PBEsol run on α-cristobalite SiO₂(101) surface with 4.9 single silanol groups per nm², band of the rock of OH2 bonded to La (mixed with the wag of OH2 bonded to La; one mode per cell) at the reacting site after the step La-O-H* + Hf(NMe2)4 → La-O-Hf(NMe2)3* + HNMe2 (earlier: LaCp3 binds at O-H and loses Cp as CpH, then H2O replaces the grafted group's Cp with OH, releasing CpH (twice)), A_cell = 1.6 nm² (remark: not checked against measurements; another conformer than in r2SCAN+rVV10; other bonds also changed, which the equation doesn't show; the product may have lower forms; rough, from few k-points) finished: absolute IR intensity A per cell (E ∥ surface, both directions summed) = 60 km/mol
rev-vdW-DF2 run on otherwise H-covered Si(110), band of the rock of PH2 bonded to Ge (one mode per cell) at the reacting site after the step PH3(g) → PH2* + H* (at two bonded surface atoms (bare Ge and bare Ge)), 1.3 nm² cell (remark: not checked against measurements; the product may have lower forms) finished: IR intensity per cell from the dynamic dipole normal to the surface = 0.0 km/mol
rev-vdW-DF2 run on amorphous InGaZnO4 with 6.9 OH per nm², band of the bend of OH bonded to Ga (the higher in wavenumber of 2 such; one mode per cell) at the reacting site after the step O-GaMe2* + H2O → O-GaMe(OH)* + CH4 (earlier: GaMe3 binds at O-H and loses Me as CH4), 1.2 nm² cell (remark: not checked against measurements; one small patch, and a learned potential made the glass; the product may have lower forms) finished: IR intensity per cell from the dynamic dipole normal to the surface = 0.0 km/mol
r2SCAN+rVV10 run on β-Si3N4(0001) with 6.0 OH and 6.0 NH per nm², band of the Si-O stretch of O bonded to Hf and Si (mixed with the Hf-O stretch of O bonded to Hf and Si; one mode per cell) at the reacting site after the step O-H* + HfCl4 → O-HfCl3* + HCl, 1.5 nm² cell (remark: not checked against measurements; the product may have lower forms) finished: IR intensity per cell from the dynamic dipole normal to the surface = 340 km/mol